Calculated properties

[r2SCAN] CaMg2WN4 (space group Pmn21): frequency ω of the strongest infrared-active mode = 746 cm^-1, integrated intensity of the strongest infrared absorption band = 1945 km/mol, summed IR intensity ΣI_IR = 7741 km/mol, highest polar LO phonon frequency = 930 cm^-1
[r2SCAN+rVV10 and r2SCAN] Mo3 Se6 Te2 W1 (space group P3m1, no. 156): frequency ω of the strongest infrared-active mode = 242 cm^-1, integrated intensity of the strongest infrared absorption band = 283 km/mol, summed IR intensity ΣI_IR = 521 km/mol, highest polar LO phonon frequency = 350 cm^-1
[r2SCAN] Ta2O5 (space group Pbam): frequency ω of the strongest infrared-active mode = 624 cm^-1, integrated intensity of the strongest infrared absorption band = 3407 km/mol, summed IR intensity ΣI_IR = 11430 km/mol, highest polar LO phonon frequency = 1025 cm^-1
[r2SCAN+U and HSE06] MnV2TeO7 (space group P-1): frequency ω of the strongest infrared-active mode = 523 cm^-1, integrated intensity of the strongest infrared absorption band = 2187 km/mol, summed IR intensity ΣI_IR = 8646 km/mol, highest polar LO phonon frequency = 941 cm^-1
[r2SCAN] MgZnO2 (space group Pmc21): frequency ω of the strongest infrared-active mode = 429 cm^-1, integrated intensity of the strongest infrared absorption band = 567 km/mol, summed IR intensity ΣI_IR = 2003 km/mol, highest polar LO phonon frequency = 671 cm^-1
[r2SCAN and HSE06] Ag2 O4 Y1 (space group C2/c, no. 15): frequency ω of the strongest infrared-active mode = 528 cm^-1, integrated intensity of the strongest infrared absorption band = 879 km/mol, summed IR intensity ΣI_IR = 4081 km/mol, highest polar LO phonon frequency = 621 cm^-1
[r2SCAN] O8 Sr6 Zr1 (space group Fm3̄m, no. 225): frequency ω of the strongest infrared-active mode = 210 cm^-1, integrated intensity of the strongest infrared absorption band = 3547 km/mol, summed IR intensity ΣI_IR = 10239 km/mol, highest polar LO phonon frequency = 527 cm^-1
[r2SCAN+U and HSE06] Lu1 Mn2 O5 (space group Pbam, no. 55): frequency ω of the strongest infrared-active mode = 463 cm^-1, integrated intensity of the strongest infrared absorption band = 1953 km/mol, summed IR intensity ΣI_IR = 6773 km/mol, highest polar LO phonon frequency = 741 cm^-1
[r2SCAN] palladium pyrophosphate (space group C2/c, no. 15): frequency ω of the strongest infrared-active mode = 1037 cm^-1, integrated intensity of the strongest infrared absorption band = 1608 km/mol, summed IR intensity ΣI_IR = 8403 km/mol, highest polar LO phonon frequency = 1210 cm^-1
[r2SCAN] As2 Cu3 K3 (space group R3̄m, no. 166): frequency ω of the strongest infrared-active mode = 249 cm^-1, integrated intensity of the strongest infrared absorption band = 251 km/mol, summed IR intensity ΣI_IR = 689 km/mol, highest polar LO phonon frequency = 298 cm^-1
[r2SCAN+rVV10 and r2SCAN] Se9 Ti2 (space group P1̄, no. 2): frequency ω of the strongest infrared-active mode = 245 cm^-1, integrated intensity of the strongest infrared absorption band = 758 km/mol, summed IR intensity ΣI_IR = 1857 km/mol, highest polar LO phonon frequency = 339 cm^-1
[r2SCAN+rVV10 and r2SCAN] Na1 Pr1 Te2 (space group Fd3̄m, no. 227): frequency ω of the strongest infrared-active mode = 126 cm^-1, integrated intensity of the strongest infrared absorption band = 375 km/mol, summed IR intensity ΣI_IR = 899 km/mol, highest polar LO phonon frequency = 177 cm^-1
[r2SCAN+rVV10 and HSE06] C₂H₁₀F₁₀N₂Np₂ (space group C2/c, no. 15): frequency ω of the strongest infrared-active mode = 3261 cm^-1, integrated intensity of the strongest infrared absorption band = 2124 km/mol, summed IR intensity ΣI_IR = 12656 km/mol, highest polar LO phonon frequency = 3312 cm^-1
[r2SCAN] Mg3 S1 Se2 (space group Immm, no. 71): frequency ω of the strongest infrared-active mode = 215 cm^-1, integrated intensity of the strongest infrared absorption band = 591 km/mol, summed IR intensity ΣI_IR = 3016 km/mol, highest polar LO phonon frequency = 355 cm^-1
[r2SCAN] Lu3 O7 Ta1 (space group P1̄, no. 2): frequency ω of the strongest infrared-active mode = 267 cm^-1, integrated intensity of the strongest infrared absorption band = 1101 km/mol, summed IR intensity ΣI_IR = 11429 km/mol, highest polar LO phonon frequency = 770 cm^-1
[r2SCAN+rVV10 and r2SCAN] Ag2 S2 Se2 Sn1 Sr1 (space group C2, no. 5): frequency ω of the strongest infrared-active mode = 144 cm^-1, integrated intensity of the strongest infrared absorption band = 262 km/mol, summed IR intensity ΣI_IR = 1666 km/mol, highest polar LO phonon frequency = 363 cm^-1
[r2SCAN] Ba1 Dy2 O5 Pd1 (space group P4/mbm, no. 127): frequency ω of the strongest infrared-active mode = 605 cm^-1, integrated intensity of the strongest infrared absorption band = 1397 km/mol, summed IR intensity ΣI_IR = 6862 km/mol, highest polar LO phonon frequency = 711 cm^-1
[r2SCAN+U and HSE06] calcite-type chromium borate: frequency ω of the strongest infrared-active mode = 1231 cm^-1, integrated intensity of the strongest infrared absorption band = 2778 km/mol, summed IR intensity ΣI_IR = 4637 km/mol, highest polar LO phonon frequency = 1392 cm^-1
[r2SCAN] LaAu3F12 (space group R-3c): frequency ω of the strongest infrared-active mode = 581 cm^-1, integrated intensity of the strongest infrared absorption band = 1111 km/mol, summed IR intensity ΣI_IR = 3940 km/mol, highest polar LO phonon frequency = 656 cm^-1
[r2SCAN] CaSn2O4 (space group Imma): frequency ω of the strongest infrared-active mode = 360 cm^-1, integrated intensity of the strongest infrared absorption band = 1256 km/mol, summed IR intensity ΣI_IR = 5568 km/mol, highest polar LO phonon frequency = 641 cm^-1
[PBEsol+U] Sr2CuO3 (space group Immm): frequency ω of the strongest infrared-active mode = 445 cm^-1, integrated intensity of the strongest infrared absorption band = 661 km/mol, summed IR intensity ΣI_IR = 3291 km/mol, highest polar LO phonon frequency = 574 cm^-1
[r2SCAN] SiO2 (space group P21/c): frequency ω of the strongest infrared-active mode = 1087 cm^-1, integrated intensity of the strongest infrared absorption band = 575 km/mol, summed IR intensity ΣI_IR = 2459 km/mol, highest polar LO phonon frequency = 1255 cm^-1
[r2SCAN] K1 O3 Pd1 Sm1 (space group C2/m, no. 12): frequency ω of the strongest infrared-active mode = 674 cm^-1, integrated intensity of the strongest infrared absorption band = 1086 km/mol, summed IR intensity ΣI_IR = 3762 km/mol, highest polar LO phonon frequency = 748 cm^-1
[r2SCAN+rVV10 and r2SCAN] K3SiTe3 (space group C2/m): frequency ω of the strongest infrared-active mode = 351 cm^-1, integrated intensity of the strongest infrared absorption band = 180 km/mol, summed IR intensity ΣI_IR = 857 km/mol, highest polar LO phonon frequency = 363 cm^-1